DFT results

According to r2SCAN meta-GGA, MnFe2CoNi in Fmm2 (remark: doubtful: it includes the strain energy of another functional's geometry) has an enthalpy of formation of 0.12 eV atom⁻¹.